1. Zr2Ni12P7 [P-6], r2SCAN structure: r²SCAN + SOC + Boltzmann transport with a constant mean free path (remark: the same calculation in r2SCAN missed its lab check; the mean Hall coefficient's sign depends on the scattering that is assumed; so anisotropic that a polycrystal's value can lie far from the mean) ordinary weak-field Hall coefficient at 295 K (negative if electron-like) (field along a) 5.50 ×10⁻¹⁰ m³/C, ordinary weak-field Hall coefficient at 295 K (negative if electron-like) (field along c) -17.3 ×10⁻¹⁰ m³/C, ordinary weak-field Hall coefficient at 295 K (negative if electron-like) (averaged over directions) -2.09 ×10⁻¹⁰ m³/C
2. Heusler YPd2Pb [Fm-3m], r2SCAN-optimized geometry: LAK + Boltzmann transport with a constant relaxation time (remark: the same calculation in r2SCAN missed its lab check on Hall coefficients for a constant mean free path; the lattice has imaginary phonons at 295 K in one or more functionals) ordinary weak-field Hall coefficient at 295 K (negative if electron-like) 2.87 ×10⁻¹⁰ m³/C